With r2SCAN on HSE06 geometries, we obtain for the vacancy–aluminum complex (V_O–Al_Ti) in rutile (TiO2) (charge +2, spin 1/2, about C1 symmetry, nucleus: Ti with 6 O at 1.86 to 2.08 Å, 4.31 Å from the atom with the most spin) a quadrupole coupling constant eQV_zz/h for titanium-47 of -14.6 MHz and a Voronoi spin population of the atom of 0.001 electrons.
With DD-PBE0 on HSE06 geometries, we obtain for a titanium-for-silicon substitution (Ti_Si) in sinoite (Si2N2O) (charge -1, spin 1/2, about C1 symmetry, nucleus: Ti with 1 O at 1.84 Å and 3 N at 1.95 to 1.97 Å, part of the defect and with the most spin) (remark: not checked against measurements) a quadrupole coupling constant eQV_zz/h for titanium-47 of 37.7 MHz.